We ran HSE on tetragonal LaPdGe2Sn (space group #107) and found that its bulk modulus is 89 GPa.